rev-vdW-DF2 predicts that Cu(hfac)2 adsorbed on Al/Cu-terminated η2-CuAl(001) (axes b < c < a) (hfac: hexafluoroacetylacetonate) has an adsorption-induced change in zero-point energy of -0.06 eV, a net QTAIM charge on the adsorbate of -3.10 e, an adsorbate-induced work function change, one adsorbate per 1.48 nm² of 0.83 eV and a maximum harmonic vibrational wavenumber of the adsorbate of 3140 cm-1.

DFT-HSE06 predicts that the Zn-Sn pair (Zn_Si–Sn_Si) in silicon (most stable geometry for each charge state) (remark: the spin is unsure) has a (0/-1) charge transition level above the VBM at -1.5% hydrostatic volume change of 0.472 eV, a (0/-1) charge transition level above the VBM at +1.5% hydrostatic volume change of 0.467 eV, a (0/-1) transition level above the valence band maximum under -2% biaxial (001) in-plane strain, for the lowest-energy orientation of 0.507 eV, a (0/-1) transition level above the valence band maximum under +2% biaxial (001) in-plane strain, for the lowest-energy orientation of 0.368 eV, a CTL (0/-1) from the valence band edge at -1% strain, [110] uniaxial loading, most favourable orientation of 0.466 eV and a CTL (0/-1) from the valence band edge at +1% strain, [110] uniaxial loading, most favourable orientation of 0.454 eV.